1. monoclinic HfO2 [P21/c], In on Hf's site, net spin 1 μB at charge 0 and 0 μB at charge -1: HSE06 + one-dimensional multiphonon theory (remark: the same atoms are lower as another defect; the host also self-traps holes; from an extrapolated curve; near or past the s-wave limit, so it only shows fast capture; such values missed their lab check badly, and real capture can be far faster) direct nonradiative multiphonon hole capture cross section at room temperature, initial charge state -1 1e-13 cm², direct nonradiative multiphonon hole capture cross section at T = 150 K, initial charge state -1 9.8e-14 cm², direct nonradiative multiphonon hole capture cross section at T = 450 K, initial charge state -1 1.1e-13 cm², direct multiphonon hole capture coefficient at room temperature for the defect in charge state -1 6.8e-07 cm³/s, Ea of the hole-capture cross-section σp(T) around 300 K (initial charge state q = -1) 0.00 eV